First-principles data

Rh (rhodium) (space group Fm-3m), (331)-oriented surface, unreconstructed, vicinal to (111) by r²SCAN+rVV10 on rescaled PBEsol geometries (remark: not checked against measurements) -> surface energy per unit area 3.0 J/m²
Ge in place of Zr at the 180° domain wall on (010) in polar orthorhombic (Pca21) ZrO2, with the tetragonal pattern kept and the polar layers in register, charge 0, defect at (0, 0, 0) of the non-polar parent's cell, one defect per 54 Å² of wall, wall moving with oxygen staying in its cation tetrahedron by LDA on r²SCAN+rVV10 geometries (remark: not checked against measurements) -> pristine-wall migration barrier for the same area of wall 0.174 eV
isolated neutral Ag–W diatomic system, lowest electronic state found, head-on collision, by centre-of-mass energy by scalar-relativistic Hartree-Fock (remark: not checked against measurements) -> distance of closest approach r0 at E = 300 eV 0.964 Å, distance of closest approach r0 at E = 1000 eV 0.730 Å, distance of closest approach r0 at E = 3000 eV 0.537 Å
L12 ZrPt3 (space group Pm-3m), r2SCAN structure by r²SCAN + spin-orbit coupling + Boltzmann transport with a constant mean free path (remark: not checked against measurements) -> three-axis average of the transverse orbital MR at a field-mean free path product of 100 T nm 1.3 %, three-axis average of the transverse orbital MR at a field-mean free path product of 1000 T nm 71 %, relative resistivity change from orbital motion in a longitudinal magnetic field, averaged over three axes at Bℓ = 100 T nm 0.063 %, relative resistivity change from orbital motion in a longitudinal magnetic field, averaged over three axes at Bℓ = 1000 T nm 0.60 %
gaseous CoCp(C2H4)2, name: (cyclopentadienyl)bis(ethylene)cobalt by binary-encounter-Bethe (BEB) theory on Hartree-Fock orbitals with an ωB97M-V threshold (remark: not checked against measurements; Hartree-Fock's electronic state may differ from DFT's) -> Maxwell-averaged electron ionisation rate coefficient ⟨σv⟩ at Te = 2 eV 1.1e-15 m³/s, Maxwell-averaged electron ionisation rate coefficient ⟨σv⟩ at Te = 3 eV 6.4e-15 m³/s, Maxwell-averaged electron ionisation rate coefficient ⟨σv⟩ at Te = 5 eV 3.4e-14 m³/s, Maxwell-averaged electron ionisation rate coefficient ⟨σv⟩ at Te = 10 eV 1.6e-13 m³/s
Hf0.5Zr0.5O2 + 18.8 at.% Lu (cation basis), orthorhombic Pbca, antipolar, with 4.69% of O sites empty to balance the dopant charge, stress-free, one quasi-random Hf13Zr13Lu6O61 cell by r²SCAN+rVV10 (remark: a more distorted form of the stress-free antipolar phase is lower) -> effective coordination number (ECN) of O 3.4, mean interatomic distance from O to its bonded neighbors 2.149 Å
first intermediate in the aqueous cleavage of the Si-O bond of Si(OH)F2-OSi(OH)3 (a cluster model of SiO2) by water (helped by H3PO4), 3 further explicit waters, etchant at 1 mol/L, associative path; at this point: adduct by B3LYP-D4/C-PCM -> silicon–oxygen separation along the bond to the leaving group 1.630 Å
gaseous Ti(OiPr)3⁺, singlet, cation of: triisopropoxotitanium by ωB97X-D3(BJ) -> zero point energy (ZPE) 8.099 eV